Simulation summary

orthorhombic Hf2NbTaTiC5 [Imm2, #44]; GGA-PBE (remark: doubtful: it includes the strain energy of another functional's geometry); energy of mixing from Hf2NbTi2C5 and Hf2NbTa2C5 in the Imm2 structure: -19.37 meV/atom